Simulation summary

gaseous AlMe(OEt) (name: ethoxo(methyl)aluminium) was studied in binary-encounter-Bethe (BEB) theory on G0W0 levels//ωB97X-D3(BJ) (remark: not checked against measurements), where its electron energy at the ionization cross section maximum equals 70 eV.
the reaction MoCp2Cl2(g) + 2/3 BH3(g) → Mo(s) + 2 CpH(g) + 2/3 BCl3(g) was studied in RPBE//rev-vdW-DF2 (remark: this method missed its lab check, putting depositions too far uphill), where its ΔEel for the reaction equals -0.98 eV, its ΔG_rxn (200 °C, each gas at 1 bar) equals -1.87 eV, its ΔG_rxn (300 °C, each gas at 1 bar) equals -2.05 eV and its ΔG_rxn (400 °C, each gas at 1 bar) equals -2.23 eV.
Within harmonic transition-state theory on r2SCAN+rVV10//rev-vdW-DF2, the reaction SiH3CH3* → CH3* + SiH3* on Si-terminated PtSi(011) (axes b < a < c) precovered with 5.1 F per nm² (1.58 nm² cell) (remark: the same calculation in rev-vdW-DF2 missed its lab check on clean surfaces' barriers; the surface itself rearranges; the layer rearranges into a higher form than its reference, and a lower one may exist) is found to have a log10 of the site-normalized backward rate constant in s⁻¹ at unit coverages, 300 °C of -6.6.
Within r2SCAN+rVV10 on rescaled rev-vdW-DF2 geometries, subsurface interstitial O under the Ru(10-10) surface (the most weakly bound atom of an adsorbed layer of 14.4 O atoms/nm² (10 per cell), with the others left on the surface, most stable site 2.15 to 4.3 Å deep) (remark: the same calculation in rev-vdW-DF2 missed its lab check on pure metals; reference state: metastable, as a structure with a displaced host atom lies lower) is found to have an energy with respect to surface-adsorbed O of 0.90 eV.
N on O's site near the interface of amorphous Al2O3 on β-Ga2O3(-201) (5.9 Å into the β-Ga2O3 from interface 1) was studied in HSE06 (remark: one site in one model; shallow levels aren't counted), where its favored defect charge state with the Fermi level at EV of β-Ga2O3 equals 1 e and its stable charge with the Fermi level at the CBM of β-Ga2O3 equals -1 e.
Within LDA, (Zn, Zr)-codoped Al0.75Sc0.25N in the rocksalt structure (2.08% and 2.08% of cation sites, respectively) (stress-free, one quasi-random Al34Sc12ZrZnN48 cell) (remark: the same calculation in r2SCAN+rVV10 missed its lab check) is found to have an energy relative to the wurtzite phase of 63.3 meV per formula unit.
Ga on Ti's site next to Ga on Ti's site in rutile TiO2 (space group P42/mnm) (charge -1, spin 1/2, about C2 symmetry, nucleus: Ga with 6 O at 1.93 to 2.04 Å, part of the defect, 2.04 Å from the atom with the most spin, mean of 2 alike) was studied in r2SCAN on HSE06 geometries (remark: this charge is never the stable one; the isotropic part lacks core polarization; in a test radical the isotropic part was over 25% off the all-electron value), where its gallium-69 contact hyperfine constant equals -56.5 MHz and its ⁶⁹Ga anisotropic hyperfine parameter b (A∥ = a + 2b) equals -0.89 MHz.
Within HSE06 on r2SCAN geometries, a Ga atom (bonded to 4 O; 3.00 Å from the defect) at an O vacancy holding one H (charge -1; as H on metal; the missing O was bonded to 4 In; nearest metals In at 1.7 Å, In at 1.8 Å, In at 2.2 Å, In at 2.4 Å and Zn at 3.2 Å) in amorphous mixed oxide of indium, gallium and zinc in the atomic proportions 5:1:3 (remark: such values missed their lab check; a learned potential made the glass; it may ionize in a larger cell; metals trap two of the electrons, and in HSE06 such forms are almost never as stable as charge +1; the sign means little, as η is near 1) is found to have a C_Q(⁷¹Ga) of -11.5 MHz.